Simulation summary

InGa₂Sb₃ (P3m1) was studied in r²SCAN, where its V/N equals 30.7 A^3/atom.